Crystal, Case, Method, Ru-C bond length in the transition state (breaking bond) [angstrom], Magnitude of the imaginary frequency at the transition state in the rigid-slab approximation [1/cm], q_Bader(ads) at the TS [e], Zero-point energy correction to the forward activation energy [eV]
reaction Ru(acac)(CO)* → Ru(acac)* + CO* on Al/Ru-terminated RuAl(110), acac: acetylacetonate, rev-vdW-DF2, 2.95, 56, -1.61, 0.00